1. Sr₂LaTe₃, (112̄0)-oriented slab, approximately 9 Å thick, {110} in cubic notation, with lead replacing the outermost strontium: DFT (PBEsol) mean distance to the nearest neighbour 3.101 Å, height between the outermost atoms 7.217 Å, distance from a replaced site to the nearest atom of the rest of the film 3.047 Å
2. CuCdAlTe3 [Cm], Pb substituting for Cu, 1 in 6: r²SCAN+rVV10 calculated widest gap near the Fermi level 0.844 eV, calculated gap between filled and empty levels 0.000 eV
3. CdZn₄Te₅ [Cm], (010) face, slab thickness = 6.5 Å: r2SCAN meta-GGA surface energy 0.32 J/m2
4. In₃Ga₂AsSb₄ [Imm2]: DFT (PBEsol) lowest optical phonon at the zone centre (negative if imaginary) 32.34 cm⁻¹
5. MgZrRhIn [F-43m], (110) surface, 11.6 Å film: r²SCAN+SOC surface energy 1.50 J/m2
6. CdGa₂GeO₆ [C2/c], (001) face, slab thickness = 5.2 Å: r2SCAN meta-GGA calculated smallest direct gap 2.323 eV
7. In₃Ga₅N₈ [Cm], Zn incorporated on the In sublattice (site 2 of 3), 1 of 6 replaced: r²SCAN+D3(BJ) substitution energy 1.30 eV
8. Ca₂Pd₃AgSb₄ [P4̄m2], neutral Ca-on-Pd antisite (5-fold site), 30 atoms/cell: v2-sregTM density of states within about 0.4 eV of the Fermi level 0.414 states/eV per atom
9. Ta₅Cr [C2/m]: DFT (PBEsol) density of states within about 0.2 eV of the Fermi level 1.207 states/eV per atom
10. CuAl2-type Ta₂Ni, Fe incorporated on the Ni sublattice, 1 of 8 replaced: DFT (PBEsol) substitution energy 0.17 eV
11. HfPt2Au, (110) film, about 12 Å thick, with Pd for the outermost Au: HSE06 hybrid DFT calculated band gap 0.00 eV
12. In₂Al₂P₃As [Cmm2], neutral Al-on-In antisite, vs. pure elements, 32 atoms/cell: HSE06 hybrid DFT (remark: doubtful: it includes the strain energy of another functional's geometry) formation energy -0.70 eV
13. FePtNi, (100) film, about 8 Å thick (on the ordered crystal's own axes): optB86b-vdW work function 5.23 eV
14. RuCuO4 [Pnc2], Ti substituting for Ru, 1 in 4: HSE06 hybrid DFT largest spin moment on one atom 1.654 μB
15. Ba₂ZrTiO₆ [Fm3̄m], neutral F in an interstitial position, vs. pure elements, 30 atoms/cell: SevenNet-0 (machine-learned potential) formation energy 0.25 eV
16. La₃Rh₂PtSn₃ [P31m], neutral Sn-on-Rh antisite, vs. pure elements, 27 atoms/cell: HSE06 hybrid DFT (remark: doubtful: it includes the strain energy of another functional's geometry) formation energy 0.90 eV
17. Zr4AlN2 [Cmcm], neutral O interstitial, 28-atom cell: HSE06 hybrid DFT density of states within about 0.4 eV of the Fermi level 0.305 states/eV per atom
18. Y₃Ru₃Ga₈ [C2/m], Pt incorporated on the Ru sublattice (4-fold site), 1 of 6 replaced: r²SCAN+rVV10 substitution energy -1.41 eV
19. Sc₄Ag₂InAl [R3̄m]: HSE06 hybrid DFT calculated band gap 0.00 eV
20. NbPd₂ [Immm], Mn incorporated on the Pd sublattice, 10% Mn-doped: r2SCAN meta-GGA density of states within about 0.4 eV of the Fermi level 0.634 states/eV per atom, spin polarisation near the Fermi level -7.51 %, net spin moment of the cell 3.976 μB, largest spin moment on one atom 3.994 μB
21. Sc6Bi3TeS2 [C2/m]: DFT (PBEsol) bulk modulus 77 GPa
22. Al₆P₅Sb [C2], (100) face, slab thickness = 17.7 Å: HISS (remark: doubtful: it includes the strain energy of another functional's geometry) surface energy 1.04 J/m2
23. Mg2RuGa3 [R-3m], neutral Mg vacancy, 24-atom cell: r2SCAN meta-GGA mean outward shift of the defect site's first shell of neighbours -0.021 Å, largest shift of a host atom 0.118 Å
24. AgNiTe₂ [R3̄m], neutral Ni self-interstitial, vs. pure elements, 28 atoms/cell: HSE06 hybrid DFT (remark: doubtful: it includes the strain energy of another functional's geometry) formation energy -0.23 eV